{"compound": "B2 TiCo", "space_group": "Pm-3m, no. 221", "system": "(1 1 1) surface, half a plane of Ti termination above Co", "method": "r²SCAN", "sphere-integrated magnetisation of the outermost cobalt atoms [Bohr magnetons]": 0.92}
{"compound": "La2PdAu3Ge4", "space_group": "P4mm, no. 99", "system": "(1 0 0) surface, LaPdAuGe2 termination above LaAu2Ge2 and, on the other side, LaAu2Ge2 termination above LaPdAuGe2", "method": "r²SCAN", "mean surface energy γ [J/m^2]": 1.04, "average of the principal surface stresses (mean of both faces, tension positive) [N/m]": 2.4}
{"compound": "BaSrMgAsP", "space_group": "Cmc21", "system": "(010) surface, ending in Ba over As, from the bulk band edges", "method": "HSE", "electron affinity (EA) [eV]": 1.64}
{"compound": "Cu2Ga2Te3S", "space_group": "C2, no. 5", "system": "(1 1 -1) surface, GaTe termination above Te, from the bulk band edges", "method": "r2SCAN+rVV10", "E_vac − E_VBM [eV]": 4.91}
{"compound": "Nb4GaC3", "space_group": "P6_3/mmc, no. 194", "system": "(0001) surface, Ga termination above Nb and, on the other side, Nb termination above C", "method": "r²SCAN", "mean surface energy γ [J/m^2]": 2.34, "average of the principal surface stresses (mean of both faces, tension positive) [N/m]": 2.0}
{"compound": "rhombohedral perovskite lanthanum aluminium oxide", "system": "substitutional chromium impurity at the aluminum site, at the allowed chemical potentials that minimize its formation energy", "method": "r2SCAN with HSE06 band edges", "energy of defect formation with the Fermi level at the gap centre [eV]": 0.15}
{"compound": "moganite (silicon(IV) oxide)", "system": "substitutional fluorine impurity at the oxygen site, 8f site at (0.11, 0.16, 0.93)", "method": "DD-RSH-CAM", "remark": "further charges may be stable", "transition level ε(+/-) measured from the VBM [eV]": 7.45, "transition level ε(+/-) measured down from the CBM [eV]": 3.43}
{"compound": "LaB2O4Cl", "space_group": "P-1", "system": "(001) surface, ending in Cl over La, from the bulk band edges", "method": "r²SCAN", "electron affinity (EA) [eV]": 3.35}